First-principles data

HSE06-D3(BJ)//r²SCAN+rVV10 run on fluorinated (-111) facet of m-HfO2 carrying 18.3 F per square nanometre, reaction Hf(HCOO)3* + F* → Hf vacancy + HfF(HCOO)3(g) at a top Hf atom (originally bonded to 6 F; already out on the surface, 6.3 Å from its lattice site), for a reconstructed variant of the surface, lateral cell area 1.31 nm² (remark: not checked against measurements; includes a rearrangement of the surface; the surface has many rebuilt forms, and lower ones may exist; the surface is metastable, as it has a lower form) finished: desorption energy of the etch product = 3.56 eV
ωB97M-V//r²SCAN+rVV10 run on GaF3(01-12), fivefold site, reaction Ga(CH3CN)* + 3 F* → Ga vacancy + GaF3(CH3CN)(g) at a top Ga atom (originally bonded to 5 F), in-plane supercell area: 2.01 nm2 (remark: not checked against measurements) finished: desorption energy of the etch product = 5.18 eV